* Mo at the Cu(111)/TiN(111) coincidence interface with Ti-terminated TiN, preferred site, area per solute 0.66 nm², surface cell ratio 4:3, relative rotation 30°, residual TiN strain -2.4% / -2.4%: r²SCAN (remark: an idealized interface, with no sites tried inside the TiN) nearest Ti neighbor distance of the Mo solute 2.42 Å, nearest Cu neighbor distance of the Mo solute 2.51 Å, Mo solute charge from Bader analysis 0.03 e, μ_Hirshfeld(Mo solute) 0.00 μB, Mo solute Voronoi volume 13.1 Å^3